Nd3FeO6 (space group Cmc21), at 300 K by r2SCAN+U -> heat-carrier mean free path (median) 63 nm, thermal-conductivity-weighted median phonon group velocity 2.7 km s⁻¹, median phonon scattering time for heat-carrying modes 17 ps
PbBi2CdO6 (space group R3), at 300 K by r2SCAN -> heat-carrier mean free path (median) 27 nm, thermal-conductivity-weighted median phonon group velocity 1.8 km s⁻¹, median phonon scattering time for heat-carrying modes 13 ps
Al₂O₆Se (space group Pnnm, #58), T = 300 K by r2SCAN -> heat-carrier mean free path (median) 70 nm, thermal-conductivity-weighted median phonon group velocity 4.6 km s⁻¹, median phonon scattering time for heat-carrying modes 13 ps
Ga₃PSe₃ (space group Pmn2₁, #31), T = 600 K by r2SCAN -> heat-carrier mean free path (median) 31 nm, thermal-conductivity-weighted median phonon group velocity 2.0 km s⁻¹, median phonon scattering time for heat-carrying modes 15 ps
B₆Ba₃Ge₂O₁₆ (space group P1̄, #2), T = 600 K by r2SCAN -> heat-carrier mean free path (median) 2.2 nm, thermal-conductivity-weighted median phonon group velocity 2.4 km s⁻¹, median phonon scattering time for heat-carrying modes 1.4 ps
CuMg₂O₃ (space group C2/m, #12), T = 600 K by r2SCAN -> heat-carrier mean free path (median) 25 nm, thermal-conductivity-weighted median phonon group velocity 4.5 km s⁻¹, median phonon scattering time for heat-carrying modes 5.0 ps
CoRb₂S₂ (space group Ibam, #72), T = 300 K by r2SCAN+rVV10 -> heat-carrier mean free path (median) 17 nm, thermal-conductivity-weighted median phonon group velocity 1.8 km s⁻¹, median phonon scattering time for heat-carrying modes 7.8 ps
Ga2GeSe (space group I-42d), at 300 K by r2SCAN -> heat-carrier mean free path (median) 87 nm, thermal-conductivity-weighted median phonon group velocity 2.2 km s⁻¹, median phonon scattering time for heat-carrying modes 38 ps
Cs2Li2GeO4 (space group P-1), at 300 K by r2SCAN -> heat-carrier mean free path (median) 13 nm, thermal-conductivity-weighted median phonon group velocity 1.9 km s⁻¹, median phonon scattering time for heat-carrying modes 7.1 ps
As₄Hf₃Ni₃ (space group I4̄3d, #220), T = 300 K by r2SCAN -> heat-carrier mean free path (median) 54 nm, thermal-conductivity-weighted median phonon group velocity 2.3 km s⁻¹, median phonon scattering time for heat-carrying modes 23 ps
Zn2GaTaN4 (space group Pmn21), at 300 K by r2SCAN -> heat-carrier mean free path (median) 260 nm, thermal-conductivity-weighted median phonon group velocity 2.9 km s⁻¹, median phonon scattering time for heat-carrying modes 77 ps
chalcopyrite BCuSe₂, T = 600 K by r2SCAN -> heat-carrier mean free path (median) 43 nm, thermal-conductivity-weighted median phonon group velocity 2.7 km s⁻¹, median phonon scattering time for heat-carrying modes 14 ps
BaPt₂S₃ (space group P4₁2₁2, #92), T = 300 K by r2SCAN -> heat-carrier mean free path (median) 7.8 nm, thermal-conductivity-weighted median phonon group velocity 1.4 km s⁻¹, median phonon scattering time for heat-carrying modes 4.9 ps
MnNiO₆Te (space group P4₂nm, #102), T = 600 K by r2SCAN+U -> heat-carrier mean free path (median) 38 nm, thermal-conductivity-weighted median phonon group velocity 4.0 km s⁻¹, median phonon scattering time for heat-carrying modes 8.1 ps
OSbSe (space group C2, #5), T = 600 K by r2SCAN+rVV10 -> heat-carrier mean free path (median) 5.4 nm, thermal-conductivity-weighted median phonon group velocity 1.7 km s⁻¹, median phonon scattering time for heat-carrying modes 3.1 ps
NiAlCrO4 (space group P4122), at 300 K by r2SCAN+U -> heat-carrier mean free path (median) 270 nm, thermal-conductivity-weighted median phonon group velocity 4.5 km s⁻¹, median phonon scattering time for heat-carrying modes 45 ps
AlBa₂BiO₆ (space group Fm3̄m, #225), T = 600 K by r2SCAN -> heat-carrier mean free path (median) 6.8 nm, thermal-conductivity-weighted median phonon group velocity 3.2 km s⁻¹, median phonon scattering time for heat-carrying modes 2.7 ps
half-Heusler BiGdPd, T = 600 K by r2SCAN+rVV10 -> heat-carrier mean free path (median) 15 nm, thermal-conductivity-weighted median phonon group velocity 1.9 km s⁻¹, median phonon scattering time for heat-carrying modes 6.2 ps
Cr₂O₆U (space group P3̄1m, #162), T = 600 K by r2SCAN+U -> heat-carrier mean free path (median) 38 nm, thermal-conductivity-weighted median phonon group velocity 3.3 km s⁻¹, median phonon scattering time for heat-carrying modes 9.3 ps
Ba3Al2S6 (space group C2/c), at 300 K by r2SCAN+rVV10 -> heat-carrier mean free path (median) 19 nm, thermal-conductivity-weighted median phonon group velocity 2.0 km s⁻¹, median phonon scattering time for heat-carrying modes 8.5 ps
CCaN₂ (space group R3̄m, #166), T = 300 K by r2SCAN -> heat-carrier mean free path (median) 24 nm, thermal-conductivity-weighted median phonon group velocity 4.0 km s⁻¹, median phonon scattering time for heat-carrying modes 5.6 ps
F₆Mg₂Zn (space group P3̄m1, #164), T = 300 K by r2SCAN -> heat-carrier mean free path (median) 21 nm, thermal-conductivity-weighted median phonon group velocity 2.8 km s⁻¹, median phonon scattering time for heat-carrying modes 6.1 ps
Ba₂P₂Se₆ (space group P2₁/c, #14), T = 600 K by r2SCAN+rVV10 -> heat-carrier mean free path (median) 15 nm, thermal-conductivity-weighted median phonon group velocity 1.6 km s⁻¹, median phonon scattering time for heat-carrying modes 7.8 ps
Ba4TeSeS2 (space group P2/m), at 600 K by r2SCAN+rVV10 -> heat-carrier mean free path (median) 18 nm, thermal-conductivity-weighted median phonon group velocity 1.8 km s⁻¹, median phonon scattering time for heat-carrying modes 10 ps
Lu₂O₅Ti (space group Pnma, #62), T = 600 K by r2SCAN -> heat-carrier mean free path (median) 30 nm, thermal-conductivity-weighted median phonon group velocity 2.8 km s⁻¹, median phonon scattering time for heat-carrying modes 9.9 ps
KSe₈V₅ (space group Cm, #8), T = 600 K by r2SCAN -> heat-carrier mean free path (median) 12 nm, thermal-conductivity-weighted median phonon group velocity 2.2 km s⁻¹, median phonon scattering time for heat-carrying modes 4.6 ps
Ca2Cr3O8 (space group P-1), at 600 K by r2SCAN+U -> heat-carrier mean free path (median) 18 nm, thermal-conductivity-weighted median phonon group velocity 4.0 km s⁻¹, median phonon scattering time for heat-carrying modes 4.2 ps
As₄CdGa₄S (space group R3m, #160), T = 300 K by r2SCAN -> heat-carrier mean free path (median) 94 nm, thermal-conductivity-weighted median phonon group velocity 2.4 km s⁻¹, median phonon scattering time for heat-carrying modes 41 ps
AlCr₂MnSe₆ (space group R3, #146), T = 600 K by r2SCAN -> heat-carrier mean free path (median) 17 nm, thermal-conductivity-weighted median phonon group velocity 2.4 km s⁻¹, median phonon scattering time for heat-carrying modes 6.0 ps
Ba₂CoInO₅ (space group P2₁, #4), T = 300 K by r2SCAN+U -> heat-carrier mean free path (median) 20 nm, thermal-conductivity-weighted median phonon group velocity 2.2 km s⁻¹, median phonon scattering time for heat-carrying modes 9.1 ps
In₂O₆Te (space group P321, #150), T = 600 K by r2SCAN -> heat-carrier mean free path (median) 43 nm, thermal-conductivity-weighted median phonon group velocity 3.0 km s⁻¹, median phonon scattering time for heat-carrying modes 11 ps
BaLi₂Se₄Si (space group I4̄2m, #121), T = 300 K by r2SCAN+rVV10 -> heat-carrier mean free path (median) 29 nm, thermal-conductivity-weighted median phonon group velocity 2.0 km s⁻¹, median phonon scattering time for heat-carrying modes 13 ps